Calculated properties

RPBE ΔSCF on r²SCAN+rVV10 geometries gives a P atom (bonded to 3 Cl, and to Ru of the surface) of intact adsorbed PCl3 on clean (0001) surface of ruthenium (0.99 nm⁻² coverage) (remark: not checked against measurements; at best metastable, as a reacted form is lower) a shift in P 2p3/2 core ionisation energy (binding energy plus adsorbate-free surface work function) relative to phosphorus attached to 3 Cl in PCl3 gas of -3.52 eV.
r²SCAN on HSE06 geometries predicts that a niobium–silicon defect pair (Nb_Zr–Si_Zr) in m-zirconia (charge -1, spin 1, about C1 symmetry, nucleus: O with 3 Zr at 2.15 to 2.22 Å and 1 Nb at 2.30 Å, 2.3 Å from the atom with the most spin) (remark: in a test radical the isotropic part was over 25% off the all-electron value) has an isotropic hyperfine interaction with the oxygen-17 nucleus of -0.66 MHz and a ¹⁷O dipolar hyperfine coupling T (A∥ = a_iso + 2T) of 0.84 MHz.
r²SCAN molecular dynamics predicts that the recoil ejection of F from the surface of fluorine-modified monoclinic HfO2(-111) (formerly bare, O substituted by 2 F, 0.8 per nm²) (7.889 eV primary knock-on atom F in the topmost position, 3 F–Hf bonds to the slab, directed along the normal toward vacuum, 1.31 nm² cell, 0 K, one simulation) has a potential energy change at 6.15 fs of 1.02 eV, a potential energy change at 12.93 fs of 2.44 eV, a potential energy change at 19.24 fs of 3.38 eV, a potential energy change at 27.68 fs of 4.22 eV, a potential energy change at 37.01 fs of 4.78 eV and a potential energy change at 45.41 fs of 5.04 eV.
rev-vdW-DF2 gives Al(CH3)3* ⟶ Al(CH3)2* + CH3* on Al/Ni-terminated NiAl(110) with a CH2CHCH2 areal density of 3.2 per nm² (A = 0.94 nm²) (remark: this method puts whole depositions too far uphill) a ΔrE for separately adsorbed species of -0.22 eV.
DD-PBE0 on HSE06 geometries predicts that Au on Si's site next to Ga on Si's site in diamond cubic Si [Fd-3m] (charge -1, spin 1/2, about Cs symmetry, nucleus: Si with 3 Si at 2.34 to 2.37 Å and 1 Ga at 2.39 Å, 4.49 Å from the atom with the most spin, mean of 2 alike) has a Voronoi spin population of the atom of 0.020 electrons.
rev-vdW-DF2 predicts that Hf(MeCp)2 adsorbed on Si-terminated HfSi(210) (axes b < c < a) has a Bader charge on the adsorbate (net) of 0.26 e, a work function change upon adsorption at one adsorbate per 2.14 nm² of -0.80 eV and a highest adsorbate normal-mode frequency (harmonic approximation) of 3149 cm-1.
HSE06 on r²SCAN geometries predicts that an O atom (bonded to 3 In at 2.07 to 2.20 Å) in amorphous InGaZnO_x (In/Ga/Zn molar ratio 1/2/1) (defect-free, melt-quenched sample 5) (remark: such values missed their lab check; a learned potential made the glass) has a ¹⁷O quadrupole coupling C_Q (eQV_zz/h) of 4.79 MHz.
r²SCAN+rVV10 gives the band of the C-C stretch of CH3 bonded to C (mixed with the skeletal bend at C bonded to three C and Hf; 2 modes per cell) at the reacting site after the step O-H* + Hf(MeCp)2Me(OMe) → O-Hf(MeCp)2Me* + MeOH on α-cristobalite SiO2(101) surface with 4.9 single silanol groups per nm² (simulation cell of 1.6 nm²) (remark: such values missed their lab check in r2SCAN+rVV10; the product may have lower forms) an ω_harm (intensity-weighted mean) of 643 cm-1 and a harmonic wavenumber ν̃ of the deuterated analogue (D instead of H) of 585 cm-1.
HSE06 predicts that an In DB (neighbors: 2 As, 1 O) near the Al2O3/InAs(001) interface (In-terminated InAs) (0.7 Å into the InAs from interface 2, the lower cation-terminated (001) face of InAs against Al2O3, total charge 0, reaction: among the atoms of In• + HF, a step that breaks In-As and F-H and forms In-O, In-H and Al-F) (remark: one path at one site in one model; not checked against measurements) has a formation energy of the initial state from the neutral dangling bond and gas-phase HF of 1.05 eV.
GGA-PBEsol predicts that GB diffusion of Ge in the Σ5 (310)[001] symmetric tilt GB of fcc Au (remark: the same calculation in r2SCAN missed its lab check) has an activation energy for migration of the Ge–vacancy pair on Au sites along [001] of 0.75 eV, an activation energy for migration of the Ge–vacancy pair on Au sites along [1-30] of 0.75 eV, an activation energy for migration of the Ge interstitial or interstitialcy along [001] of 0.45 eV and an activation energy for migration of the Ge interstitial or interstitialcy along [1-30] of 1.05 eV.
PBEsol ΔSCF on r²SCAN+rVV10 geometries predicts that a C atom (in CH3In; bonded to 3 H and In) of the adsorbed product of the step O-H* + O-InMe2* → (O)2InMe* + CH4 (earlier: InMe3 binds at O-H and loses Me as CH4) on hydroxylated wurtzite ZnO(0001), with 5.6 bridging OH per nm² (coverage 0.92 per nm²) (remark: its lab check passed, but had no case like this; the slab has an unscreened polarization field; the slab's own field lowers the top's lines by roughly 0.2 eV against the substrate's; the product may have lower forms) has a C 1s core-level binding energy (CLBE, from the surface's pre-adsorption vacuum level, aligned to one measured peak) of 287.76 eV.
optB86b-vdW on r²SCAN geometries predicts that dissolved Pt in Nb4N3 [I4/mmm] (rich limits set by the pure elements or spontaneous vacancies, ignoring other compounds) (remark: not checked against measurements) has an equilibrium activation energy for diffusion by the interstitial mechanism, relative to its most stable site (Nb-rich limit) of 4.18 eV and an equilibrium activation energy for diffusion by the interstitial mechanism, relative to its most stable site (N-rich limit) of 6.19 eV.
r²SCAN on HSE06 geometries predicts that an aluminum–zirconium defect pair (Al_La–Zr_La) in hexagonal lanthanum oxide [P-3m1, trigonal] (charge 0, spin 1/2, about Cs symmetry, nucleus: O with 1 Al at 1.78 Å, 1 Zr at 2.34 Å and 2 La at 2.51 Å, 2.34 Å from the atom with the most spin) (remark: this charge is never the stable one; in a test radical the isotropic part was over 25% off the all-electron value) has an isotropic hyperfine interaction with the oxygen-17 nucleus of -15.4 MHz and a ¹⁷O dipolar hyperfine coupling T (A∥ = a_iso + 2T) of -2.78 MHz.
harmonic transition-state theory on r²SCAN+rVV10//rev-vdW-DF2 gives the reaction Ru(EtCp)2* → Ru(cyclo[C(CHCH3)CHCHCHCH])(EtCp)* + H* on Al-terminated RuAl(100) precovered with 14.9 Al per nm² (A = 1.61 nm²) (remark: the same calculation in rev-vdW-DF2 missed its lab check on clean surfaces' barriers; the barrier may be too high, as the path starts above the reactants' lowest state; the layer is metastable; only an estimate, as no saddle converged; may be too fast, as any rise to the separated fragments isn't counted) a log₁₀ of the forward rate constant kf (s⁻¹) at 200 °C of -5.3, a log₁₀ of the forward rate constant kf (s⁻¹) at 300 °C of -2.2, a log₁₀ of the forward rate constant kf (s⁻¹) at 400 °C of 0.1 and a log10 of the reactive uptake coefficient per gas-surface collision at T = 300 °C of -11.6.
rev-vdW-DF2 on r²SCAN+rVV10 geometries predicts that one Kr atom in glassy MgSiO3 (lowest-energy site in one cell, centered 2.23 Å from the nearest atom of the pristine glass, shortest contact Kr–O 2.92 Å) (remark: not checked against measurements; a learned potential made the glass; bonds of the glass change) has an insertion energy (from the gas phase, negative when bound) of 0.47 eV.
ωB97M-V/SMD//B3LYP-D4 predicts that the aqueous oxidation of the Si-Si bond of Si(OH)2-Si on an edge of a ten-atom cage cut from silicon and capped with H, as on a (100) face (a cluster model of silicon) by ClO⁻ (3 further explicit waters, etchant at 1 mol/L, one-step oxidation) (remark: this method missed its lab check) has a G(reactant complex) − G(separated reactants) at 25 °C of 13.0 kJ/mol, a Gibbs energy of the transition state relative to the separated reactants (2 Si-O bonds form, Si-Si breaks and O-Cl breaks, 25 °C) of 31.9 kJ/mol and a relative free energy of the product complex (PC) at 25 °C, with the sum of the isolated reactants set to zero of -485.6 kJ/mol.
HSE06 on r²SCAN geometries predicts that a Zn atom (bonded to 5 O; 3.21 Å from the defect) at an O vacancy holding one H (charge -1; as H on metal; the missing O was bonded to 1 In, 2 Ga and 1 Zn; nearest metals Ga at 1.5 Å, Zn at 1.7 Å, In at 2.4 Å, Ga at 2.5 Å and Ga at 2.9 Å) in non-crystalline InGaZnO4 (remark: such values missed their lab check; a learned potential made the glass; it may ionize in a larger cell; metals trap two of the electrons, and in HSE06 such forms are almost never as stable as charge +1) has a ⁶⁷Zn quadrupolar coupling constant C_Q of 17.1 MHz.
HSE06 ΔSCF predicts that a Si atom (bonded to 4 O at 1.62 to 1.64 Å; 5.4 Å from the defect's centre; 4.0 Å into the amorphous SiO2 from the other interface) at interstitial H (charge +1; 4.7 Å into the amorphous SiO2 from the interface) in a stack of 1.5% biaxially tensile-strained SiO2/Si(001) stack (remark: atoms' shifts narrowly missed their lab check; one small model of the interface; the frozen core made Si's shifts 12% too large in test molecules) has a Si 2p BE shift vs. the same atom without the defect of 0.53 eV.
PBEsol on rescaled r²SCAN geometries gives one Ar atom captured by the Ti monovacancy in titanium disilicide [Fddd, orthorhombic] (remark: not checked against measurements; the small cell strains the interstitial, raising its energy) a log10 of the vacancy concentration per host atom required to trap 50% of the Ar at 100 °C of -45.8, a log10 of the vacancy concentration per host atom required to trap 50% of the Ar at 400 °C of -25.8 and a log10 of the vacancy concentration per host atom required to trap 50% of the Ar at 800 °C of -16.4.
r²SCAN gives an O atom (bonded to 3 Ga; 3.48 Å from the defect) at an O vacancy (charge +2; the missing O was bonded to 3 Ga; nearest metals Ga at 1.9 Å, Ga at 2.4 Å, Ga at 2.7 Å, Ga at 3.0 Å and Ga at 3.2 Å) in non-crystalline Ga2O3 (remark: such values missed their lab check; a learned potential made the glass) a ¹⁷O quadrupole coupling C_Q (eQV_zz/h) of 5.11 MHz and an electric field gradient asymmetry parameter of 0.82.
RPBE//r²SCAN+rVV10 predicts that the reaction Ga(SCH3)2* + F* → Ga vacancy + GaF(SCH3)2(g) at a top Ga atom (originally bonded to 5 F) on fivefold site of GaF3(01-12) (cell area 2.01 nm²) (remark: not checked against measurements; a state may be metastable) has an energy change on desorption of the etch product of 1.37 eV.
r²SCAN gives Cu on Mg's site in MgZn7Se8 [F-43m] (an ordered alloy) a nearest-neighbor Cu-Se distance (charge state 0) of 2.41 Å, an off-centre displacement of the Cu atom at charge 0 of 0.03 Å, a nearest-neighbor Cu-Se distance (charge state -1) of 2.40 Å and an off-centre displacement of the Cu atom at charge -1 of 0.01 Å.
harmonic transition-state theory on r²SCAN+rVV10//rev-vdW-DF2 gives the elementary step Ti(C6H6)2* → Ti(C6H6)* + C6H6* on Ti5Si3(0001) with mixed Si/Ti termination (remark: the same calculation in rev-vdW-DF2 missed its lab check on barriers; run without spin, with rev-vdW-DF2's change with spin added; the program warned about an electronic state) a log10 of the backward rate constant in site⁻¹ s⁻¹ at 300 °C and unit coverages of -7.7.
r²SCAN on HSE06 geometries predicts that a fluorine–yttrium defect pair (F_O–Y_Al) in corundum (alumina) (charge 0, spin 1/2, about C1 symmetry, nucleus: O with 3 Al at 1.77 to 1.91 Å and 1 Y at 2.22 Å, 2.22 Å from the atom with the most spin) (remark: this charge is never the stable one; in a test radical the isotropic part was over 25% off the all-electron value) has an isotropic hyperfine interaction with the oxygen-17 nucleus of -61.4 MHz and a ¹⁷O dipolar hyperfine coupling T (A∥ = a_iso + 2T) of -7.92 MHz.